DFT results

NbGaSr₂O₆ (I4/m, tetragonal)
functional: r2SCAN with HSE06 band edges
p-type limit of EF − EV: 1.67 eV
n-type doping limit below the CBM: 0.80 eV

tetragonal YOF (P4/nmm)
functional: r2SCAN with HSE06 band edges
p-type limit of EF − EV: 1.81 eV
n-type doping limit below the CBM: 1.35 eV